First-principles data

[MEAM (force field)] CoMnNi2 (#47), biaxially strained by +1.5% in the (010) plane: energy relative to the unstrained cell = 3.086 meV/atom, mean in-plane stress, positive in tension = 2.846 GPa